Simulation summary

Q: What does TASK on r²SCAN geometries give for Ge-substituted AlP (F-43m, Al-site dopant fraction 6.25%, dopant concentration 1.5×10²¹ cm⁻³) (periodically doped with neutral impurities, r2SCAN cell parameters from before doping, excluding SOC) (remark: not checked against measurements; its carriers are neither clearly free nor bound)?
A: The mean energy of the majority-spin Ge s level in the conduction band (above the valence band edge) is 2.50 eV, the bottom of the majority-spin Ge s level in the conduction band (above the valence band edge) is 2.31 eV, the top of the majority-spin Ge s level in the conduction band (above the valence band edge) is 2.59 eV, the filling of the majority-spin Ge s level in the conduction band is 86 % and the share on Ge of the majority-spin Ge s level in the conduction band is 31 %.